DFT results

[HSE06] zinc-blende AlAs in F-43m, Zr on Al's site: shortest Zr–As bond length, q = +1 = 2.56 Å, off-center distance of the Zr dopant, charge state +1 = 0.12 Å